## Sc₂CaB₂O₇ (R32, no. 155), P = 2 GPa
EV93 results
calculated Eg (direct): 5.229 eV

## InBN₂ (P-4m2, no. 115), P = 4.5 GPa
HSE06@PBE results
calculated Eg (direct): 2.034 eV

## β-HfMo2O8 (C2/c), -2% biaxial strain in the (001) plane
optB86b-vdW results
calculated Eg (direct): 3.074 eV

## GaAl3BAs5 (R3m), on the lattice of InAl3BAs5
DFT-HSE06 results
calculated Eg (direct): 0.838 eV